First-principles data

formula & system & theory & remark & shortest distance from the molecule's O to an inhibitor's H [Å] & height of the precursor's Hf above the undisturbed layer's top heavy atom [Å] & net Bader charge of the adsorbed molecule [e] \\
\hline
bare W(110) surface & Hf(NO3)4 adsorbed on a full inhibitor layer of aniline (bound by aniline → C6H6N* + ½ H2; 2.7 per nm²), 1.48 nm² cell & r2SCAN+rVV10 & the adsorbed precursor is ionized, so this holds only at about one per cell & 2.20 & 1.3 & -0.59 \\